[DFT (r2SCAN)] cubic AgCuSb (F-43m, cubic), -4.5% biaxial strain in the (001) plane (remark: without LO-TO splitting): ω_max(Γ) = 193 cm⁻¹
[DFT-LDA] cubic AgCa2Cd (Fm-3m, cubic): ΔE_f = -0.35 eV atom⁻¹
[HSE12s] monoclinic RuTa5 (C2/m, monoclinic): computed E_gap = 0.00 eV
[DFT-LDA] monoclinic In2S4Te (C2/m, monoclinic), -2.25% biaxial strain in the (001) plane: atomic volume = 23.8 Å³/atom
[DFT (PBEsol)] orthorhombic GaNi2Y2 (Immm, orthorhombic), -1.5% biaxial strain in the (001) plane: lowest optical phonon frequency at Γ (imaginary shown as negative) = 126.7 cm⁻¹
[rMS-RPBEl] Cu5ZnAl2 (Cmmm): density of states within about 0.2 eV of the Fermi energy = 0.206 states/eV per atom
[DFT (PBEsol)] cubic Nb2TaTi (F-43m, cubic), on the lattice of TiTaW2 (remark: doubtful): total EPC strength λ = 1.863, electronic MFP λ_e (T = 300 K) = 1.475 nm
[PET-MAD-S 1.6 (machine-learned potential)] monoclinic NaSbTe2 (C2/m, monoclinic): atomic volume = 31.8 Å³/atom